Computed values

[BEEF-vdW] SrRu4Sb12 (Im-3), Ga substituting for Sb, 1 in 24: DOS within ~0.4 eV of EF = 0.454 states/eV per atom
[SOGGA] Pt2Ag3 (P2/m, monoclinic), neutral C at an interstitial site (C_i), 40-atom cell, Ag-rich (remark: doubtful: it includes the strain energy of another functional's geometry): defect formation energy = 0.96 eV
[PBEsol] Yb2Au2Pb (P4/mbm, tetragonal), substitutional Sn impurity at the Pb site (SnPb), 1 in 6 (remark: doubtful: the average over energy may be far from the value at the Fermi level itself, and can even change the other way): DOS within ~0.4 eV of EF = 4.656 states/eV per atom
[HSE06] InGaZnO4 (R3m), Se substituting for In, 1 in 4: calculated maximum bandgap in the neighbourhood of the Fermi energy = 2.428 eV, calculated electronic gap between occupied and empty levels = 0.000 eV; vs experiment: undoped InGaZnO4 (phase not stated): band gap 3.4 eV